Q: What does HSE06 give for D019 WIr<sub>3</sub>(10-10) surface in P6<sub>3</sub>/mmc (d<sub>slab</sub> = 9.5 Å)?
A: The density of states within about 0.2 eV of the Fermi energy is 0.430 states/eV per atom.

Task: estimate the MEAM (force field) result for CoPt<sub>5</sub> in P-62m.
Answer: lowest zone-center optical phonon frequency (negative if imaginary) 85.55 cm^-1